Computed values

Ac2MgRuO6 in Fm-3m / r2SCAN shifted to the HSE06 gap / refractive index at long wavelengths 2.62 / electronic permittivity 6.86 / refractive index at 589 nm 1.63 / onset of direct absorption at 1 per μm 1.92 eV / calculated onset above band gap 0.28 eV / onset of direct absorption at 10 per μm 1.92 eV
YBiSiO5 in Pbca / r2SCAN meta-GGA / mean Bader basin volume (Y) 12.3 Å³ / mean Bader basin volume (Bi) 19.5 Å³ / mean Bader basin volume (Si) 2.8 Å³ / mean Bader basin volume (O) 14.4 Å³
HoPd2Ge in Pnma / r2SCAN meta-GGA (remark: metallic, and in good metals electrons carry most of the heat) / bulk over shear modulus 2.76 / longitudinal sound speed 4.32 km/s / transverse sound speed 2.14 km/s / mean sound speed 2.40 km/s / Debye temperature 272 K / minimum lattice thermal conductivity 0.70 W/(m K)
C7H9CoNO7 in P-1 / r2SCAN+U+rVV10 / mean Bader basin volume (N) 12.1 Å³ / mean Bader basin volume (H) 3.0 Å³ / mean Bader basin volume (Co) 9.4 Å³ / mean Bader basin volume (C) 7.9 Å³ / mean Bader basin volume (O) 16.2 Å³